Calculated properties

crystal; space group; system; functional; remark; result
substoichiometric polar Pca2_1 ZrO2 with uncompensated oxygen vacancies occupying 6.25% of the O sublattice; -; at zero stress, Zr32O60 supercell without domain walls, tensor axes: 1 long axis, 3 along P (P = 0 in fluorite); DFT-LDA; not checked against measurements; "piezoelectric constant e33 -2.65 C/m²; piezoelectric constant e31 -1.01 C/m²; piezoelectric constant e32 -1.60 C/m²; piezoelectric constant e15 -0.16 C/m²; piezoelectric constant e24 0.71 C/m²"
InNbS2; P-6m2; -; r2SCAN + Boltzmann transport with electron-phonon scattering; this method missed its lab check; "phonon-limited resistivity at 295 K (along a) 65.1 μΩ cm; phonon-limited resistivity at 295 K (along c) 65.7 μΩ cm; phonon-limited resistivity at 295 K (from the conductivity's mean over directions) 65.3 μΩ cm; electron mean free path at 295 K, as ρλ over the phonon-limited resistivity 4.22 nm"
diamond cubic Si; -; Mo_i, +1 charge state, S = 1/2, near-C3v symmetry; r2SCAN on HSE06 geometries; sensitive to the k-mesh; "net spin on all the Mo atoms 0.32 electrons; net spin on all the Si atoms 0.69 electrons"
zinc blende GaN doped with Hf on 12.5% of cation sites, charge-compensated by cation vacancies on 4.17% of cation sites; -; fully relaxed Ga40Hf6N48 supercell, one special quasi-random structure; HSE06 on r2SCAN+rVV10 geometries; not checked against measurements; "highest filled level relative to the wurtzite phase's (aligned at the anions) 0.07 eV; lowest empty level relative to the wurtzite phase's (aligned at the anions) -0.20 eV"
3-hexyne adsorbed on bare Co(0001); -; intact molecule, surface coverage 0.68 nm^-2; r2SCAN+rVV10; -; "deformation energy of the surface 0.13 eV; deformation energy of the adsorbate 3.17 eV; interaction energy of the deformed adsorbate and surface -6.47 eV; nonlocal dispersion term of the adsorption energy -0.64 eV"
free pair of neutral barium and gold atoms; -; lowest state found, referenced to the free atoms; scalar-relativistic LDA; not checked against measurements; "interaction energy (1.5 Å apart) 35.95 eV; interaction energy (1.6 Å apart) 22.56 eV; interaction energy (1.8 Å apart) 7.917 eV; interaction energy (2 Å apart) 1.296 eV; interaction energy (2.2 Å apart) -1.673 eV; interaction energy (2.4 Å apart) -2.977 eV"
a-SiO2 with OH coverage of 4.1 nm⁻²; -; "In atom (in CH3In; bonded to C, and to 2 O of the surface) of the adsorbed product of the step O-H* + O-InMe2* → (O)2InMe* + CH4 (earlier: InMe3 binds at O-H and loses Me as CH4), adsorbed at a surface density of 0.69 × 10¹⁴ per cm²"; r2SCAN on r2SCAN+rVV10 geometries; "one small patch, and a learned potential made the glass; the surface is metastable, as it has a lower form; the product may have lower forms"; "Bader charge of In (ground state) 1.60 e; Bader charge of In (with the core hole, counting its charge) 2.02 e; adsorbate's gain of Bader electrons with the core hole (which overstates the charge transfer) 0.32"
gaseous SbH2(NHMe); -; name: dihydrido(methylamido)antimony; ωB97X-D3(BJ); -; "shortest Sb-H distance (center to ligand) 1.704 Å; longest Sb-H distance (center to ligand) 1.718 Å; Sb-N distance 2.016 Å; H-Sb-H angle 90 degrees; smallest H-Sb-N angle 93 degrees; largest H-Sb-N angle 98 degrees"
molecule of O2 occupying an interstice of a low-density amorphous InGaZnO4 network (mass density 5.53 g/cm³); -; adjacent to a void, where the charge 0 state is a triplet O2 molecule with no metal bound to either O, Fermi energy at the conduction band edge, relative to gaseous O2; HSE06 (relaxed in HSE06); "a learned potential made the glass; not checked against measurements, and a related check on crystals missed; without dispersion; one site in one model"; formation energy (charge 0) 0.03 eV
a free-standing (011) film of 8 cation layers cut from antipolar orthorhombic (Pbca) HfO2; -; indexed on a 10.0 × 5.2 × 5.0 Å cell, bare; r2SCAN+rVV10; not checked against measurements; "surface stress along the cell's 7.25 Å edge (positive if tensile) 5.73 N/m; surface stress perpendicular to the cell's 7.25 Å edge (positive if tensile) -0.80 N/m; magnitude of the shear surface stress along the cell's 7.25 Å edge 1.78 N/m"
bare TiN(100); -; "reaction [C6H5N]H* + MoF6 → [C6H5N]MoF5* + HF at a full inhibitor layer of aniline (bound by aniline → C6H6N* + ½ H2; 4.5 per nm²), less one molecule per cell,, 1.78 nm² cell"; r2SCAN+rVV10; "not checked against measurements; the top may be a constrained point on the way into the layer"; transition-state energy (relative to the separated reactants) -1.19 eV
the gas-phase dissociation HiPr-fmd⁺ → (CH3)2CHNHCHNC(CH3)2 + H⁺; -; parent molecule: N,N'-diisopropylformamidine; ωB97M-V//ωB97X-D3(BJ); not checked against measurements; dissociation energy at 0 K 9.18 eV